Simulation summary

Crystal, Symmetry, Functional, Remark, ΔE for Te(s) release [eV/atom]
AcAuTe, Pnma, DFT (r2SCAN), the crystal is unstable, 1.19
LaAuTe, Pnma, DFT (r2SCAN), the crystal is unstable, 1.26